| compound | system | functional | remark | log10 of the rate constant of the reaction from the adsorbed state in s⁻¹ (250 °C) |
|---|---|---|---|---|
| a-HfO2 with a surface OH coverage of 6.7 per nm² | reaction [C2F3O2]* + Hf(NMe2)4 → NMe2* + [C2F3O2]Hf(NMe2)3* (Hf(NMe2)4 = tetrakis(dimethylamido)hafnium) at a full inhibitor layer of CF3COOH (bound by CF3COOH + OH* → C2O2F3* + H2O; 4.2 per nm²), less one molecule per cell,, 1.19 nm² cell, gas at 10 Pa | transition-state theory on ωB97M-V//r²SCAN+rVV10 | not checked against measurements; from a constrained structure, not a true saddle; one patch of a glass that a learned potential made; the constraint may raise the top; with estimated vibrations | 3.1 |
| β-Si3N4(0001) slab carrying 6.0 OH and 6.0 NH surface groups per nm² | reaction O-H* + HfCpCl3 → O-HfCl3* + CpH (HfCpCl3 = trichloro(cyclopentadienyl)hafnium), 1.50 nm² cell, gas at 10 Pa | transition-state theory on HSE06-D3(BJ)//r²SCAN+rVV10 | r2SCAN+rVV10 missed its lab check on sticking probabilities; includes a surface proton's move; the slab has a lower form; with estimated vibrations | -3.5 |
| a-SiO2 with a surface OH coverage of 4.1 per nm² | reaction MeSH → SMe* + H* (by S-H scission, opening one of the surface's Si-O bonds; MeSH = methanethiol), 1.45 nm² cell, gas at 10 Pa | transition-state theory on ωB97M-V//r²SCAN+rVV10 | r2SCAN+rVV10 missed its lab check on sticking probabilities; a lower path may exist; one patch of a glass that a learned potential made; the slab has a lower form; with estimated vibrations | -6.0 |
| bare (0001) face of ruthenium | reaction Ta(NMe2)5 → C10H29N5Ta* + H* (by C-H scission; Ta(NMe2)5 = pentakis(dimethylamido)tantalum) at a full inhibitor layer of acetylacetone (enol) (bound by Hacac → C5H7O2* + ½ H2; 2.5 per nm²), less one molecule per cell,, 1.57 nm² cell, gas at 10 Pa | transition-state theory on rev-vdW-DF2//r²SCAN+rVV10 | not checked against measurements; with estimated vibrations | 3.7 |
| hydroxylated ZrO2(-111) in the monoclinic phase, with 4.5 bridging OH/nm² | reaction [C2H3O2]* + Zr(NMe2)4 → NMe2* + [C2H3O2]Zr(NMe2)3* (Zr(NMe2)4 = tetrakis(dimethylamido)zirconium) at a full inhibitor layer of acetic acid (bound by AcOH + OH* → C2H3O2* + H2O; 4.5 per nm²), less one molecule per cell,, 1.33 nm² cell, gas at 10 Pa | transition-state theory on HSE06-D3(BJ)//r²SCAN+rVV10 | not checked against measurements; from a constrained structure, not a true saddle; the constraint may raise the top; with estimated vibrations | 1.4 |
| bare (110) face of tungsten | reaction [C4H7O]* + Mo(NtBu)2(NMe2)2 → NMe2* + [C4H7O]Mo(NtBu)2(NMe2)* (Mo(NtBu)2(NMe2)2 = bis(tert-butylimido)bis(dimethylamido)molybdenum) at a full inhibitor layer of butanal (bound by butanal → C4H7O* + ½ H2; 4.0 per nm²), less one molecule per cell,, 1.48 nm² cell, gas at 10 Pa | transition-state theory on rev-vdW-DF2//r²SCAN+rVV10 | not checked against measurements; an unconfirmed saddle; its electronic state is in doubt; with estimated vibrations | -9.7 |
| amorphous Al2O3 with an OH density of 7.2 per nm², holding the product of O-H* + MoOCl4 → O-MoOCl3* + HCl | reaction MoOCl3* + H2 → MoHCl3(OH)*, 1.11 nm² cell, gas at 10 Pa | transition-state theory on rev-vdW-DF2//r²SCAN+rVV10 | not checked against measurements; one patch of a glass that a learned potential made; the slab has a lower form; with estimated vibrations | -6.3 |